DFT results

perovskite potassium tantalum oxide, +2.4% [001] uniaxial strain, lateral dimensions fixed
functional: PBEsol0
calculated bandgap: 4.13 eV
observed: KTaO3 (Pm-3m): band gap 3.6 eV (n-type)

Sn$_{4}$Hg$_{3}$CdSe$_{4}$ (P3m1, trigonal)
functional: r²SCAN
remark: doubtful: differences from other cells or methods may come from unequal k-meshes, smearings or other settings
largest normal-mode wavenumber at the simulation cell's Brillouin-zone center: 160.6 1/cm